SevenNet-0 (machine-learned potential) predicts that Ti5Sn3 [P63/mcm] has a formation energy of -0.39 eV/atom.
r²SCAN predicts that Sr₂FeAsO₆ [I4/m] (spin-polarized, FM) (remark: doubtful: it includes the strain energy of another functional's geometry) has a formation energy of -2.34 eV/atom.
LDA gives CaZrO3 [R-3c] (remark: doubtful: it includes the strain energy of another functional's geometry) a formation energy of -3.73 eV/atom. Measurements on CaZrO3 (Pnma) find a formation enthalpy of -1765.2 kJ/mol (298 K).
rev-vdW-DF2 gives VPtS₄ [P2/m] a formation energy of -0.65 eV/atom.
SevenNet-0 (machine-learned potential) gives MnFe₃Pt₃Ni [Pmm2] a formation energy of -0.16 eV/atom.
PET-OMat-S (machine-learned potential) gives V₄NbGa₃ [I4/mmm] a formation energy of -0.10 eV/atom.
GGA-PBEsol predicts that Sr₂Mn₄Si₃Ge [Amm2] has a formation energy of -0.34 eV/atom.
r²SCAN predicts that WNiRu₃ [Cm] has a formation energy of 0.05 eV/atom.
MS0 gives Ag2Sb2MnTe6 [C2/m] (remark: doubtful: it includes the strain energy of another functional's geometry) a formation energy of -0.13 eV/atom.
WC predicts that Zr₄Pd₃Au [Pm] (remark: doubtful: it includes the strain energy of another functional's geometry) has a formation energy of -0.64 eV/atom.
LDA gives CdSbI [P2₁/m] (remark: doubtful: it includes the strain energy of another functional's geometry) a formation energy of -0.37 eV/atom.
PET-MAD-S 1.6+D3(BJ) (machine-learned potential) gives Fr₂ZrH₆ [P-3m1] a formation energy of -0.10 eV/atom.